DFT results

Task: estimate the r2SCAN meta-GGA result for Al on Cu's site paired with one Cu vacancy in orthorhombic AlCu₃ in Pmmn (axes labelled so that a is shorter than b) (remark: not checked against measurements; a lower path may exist).
Answer: activation volume of migration along the b axis 2.5 Å^3, Vineyard attempt frequency along b 6.3 THz and modulus of the imaginary phonon frequency at the saddle-point configuration, jump along [010] 2.5 THz